When Hf4GaSn (P4/mcc) (1 + 1 superlattice) is calculated with rVV10, the reflectance R at λ = 589 nm is 45.12 %, the index of refraction n for 589 nm light is 3.627, the extinction coefficient at 589 nm is 2.242 and the extinction coefficient at 193 nm is 2.850.